Calculated properties

a-InGaZnO₄ (cooling rate 3 K/ps), O atom (bonded to 2 In, 1 Ga and 1 Zn at 1.91 to 2.54 Å), non-defective cell, melt-quench realization 8
functional: r²SCAN
remark: such values missed their lab check; a learned potential made the glass
nuclear quadrupole coupling constant C_Q of ¹⁷O: 3.89 MHz
EFG tensor asymmetry: 0.44